DFT results

| formula | space group | method | basal spacing of the crystal [Å] | nearest atom-pair distance across the interlayer gap [Å] |
|---|---|---|---|---|
| Ba6RhPd | C2/m | r2SCAN+rVV10 | 6.76 | 4.62 |
| NaMnCl4 | C2/c | r2SCAN+U+rVV10 | 5.64 | 3.49 |
| C4H6O4Zn | P21/c | r2SCAN+rVV10 | 7.00 | 2.29 |
| AlHS | Pnnm | r2SCAN+rVV10 | 5.84 | 2.69 |
| SrSnBi | Cmcm | r2SCAN+rVV10 | 9.56 | 3.60 |
| GaOF | Pmmn | r2SCAN+rVV10 | 5.65 | 2.80 |
| ScPSe4 | C2/m | r2SCAN+rVV10 | 6.62 | 3.74 |
| Rh3Bi2Te2 | C2/m | r2SCAN+rVV10 | 6.72 | 3.68 |